First-principles data

AsSeCl in P3m1, two-dimensional crystal, 2 monolayers by PET-OMAD-S+D3(BJ) (machine-learned potential) -> cleavage energy 0.50 J/m²
La2GeI2 in R-3m, sheet, 2 layers by r²SCAN+D3(BJ) -> cleavage energy 0.21 J/m²
NbSeTe in R3m, sheet, 2 layers by rVV10 -> cleavage energy 0.52 J/m²
tungsten telluride (WTe<sub>2</sub>) in P-6m2, two-dimensional crystal, 3 monolayers by r²SCAN+rVV10 -> cleavage energy 0.35 J/m²